* an isolated pair of neutral Sr atoms, lowest electronic state found, classical scattering by the repulsive part of the potential, by centre-of-mass energy: scalar-relativistic ωB97M-V (remark: not checked against measurements) cross section for momentum transfer at an energy of 100 eV 5.33 Å², cross section for momentum transfer at an energy of 300 eV 3.15 Å², cross section for momentum transfer at an energy of 1000 eV 1.60 Å², cross section for momentum transfer at an energy of 3000 eV 0.832 Å²
* a-Si3N4 with 4.3 NH2/nm² and 4.3 NH/nm², reaction [C2H4S2]H* + MoCl5 → [C2H4S2]MoCl4* + HCl at a full inhibitor layer of 1,2-ethanedithiol (bound by ethanedithiol + NH2* → C2H5S2* + NH3; 3.4 per nm²), less one molecule per cell,, 1.16 nm² cell: r²SCAN+rVV10 (remark: not checked against measurements; its edge-sharing tetrahedra may be unusually reactive; one patch of a glass that a learned potential made; the reference layer relaxed to a lower form; the slab has a lower form) apparent barrier (transition state vs. separated reactants) -0.59 eV, activation barrier relative to the adsorbed state 0.74 eV, ΔE_rxn (separated reactants → adsorbed products) -1.04 eV, reaction energy from the separated reactants to the separated products -0.79 eV
* Cl2 adsorbate on the clean (110) face of rutile-structured TiO2, coverage 0.87 per nm², intact: r²SCAN+rVV10 Q_Bader(adsorbate), net 0.05 e, change in vacuum level on adsorption -0.39 eV
* dissociation of gas-phase NbCl2⁺ into NbCl⁺ and Cl: ωB97M-V//ωB97X-D3(BJ) (remark: not checked against measurements) D(0 K) 4.15 eV
* fluorinated α-Al2O3(0001), with 15.3 bridging F per nm², band of the skeletal bend at Al bonded to three F and three O (mixed with the symmetric Al-F stretch of F bonded to two Al; motion of the slab's own bonds; one mode per cell), 1.4 nm² cell: rev-vdW-DF2 (remark: such values missed their lab check in r2SCAN+rVV10; less sure, as it couples to atoms that were held) ω_harm 725 cm-1
* hexagonal germanium dioxide, N_{O} center, charge -1, atom: O with 2 Ge at 1.73 to 1.80 Å, 3.0 Å from the defect: PBEsol ΔSCF on r²SCAN geometries (remark: such values missed their lab check) O 1s BE shift vs. pristine crystal -1.08 eV
* disilicon dinitride oxide (Si2N2O) (Cmc21, orthorhombic), Al_{Si} center, in its lowest form at each charge: HSEsol (remark: the supercell may bias an open shell's anisotropy; not checked against measurements) dΔE_f/dε for (001) in-plane biaxial strain (positive in tension), q = +1, ε_F = 0 at the VBM -49 meV/%, linear coefficient of E_f(ε) for uniaxial stress in the [100] direction, ε > 0 in tension, charge state +1, ε_F at the VBM -27 meV/%
* molybdenum (Mo) (Im-3m, cubic), Hf_Mo at the 1/2⟨111⟩ screw dislocation, Burgers vector 1/2⟨111⟩, line along ⟨111⟩, one defect per 8.1 Å of line: r²SCAN on PBEsol geometries (remark: this method missed its lab check in other metals) binding energy to the dislocation (positive = attractive) 0.10 eV